Simulation summary

Mo2K2O7 (space group C2/m)
functional: r2SCAN meta-GGA
non-SOC r2SCAN band gap: 4.42 eV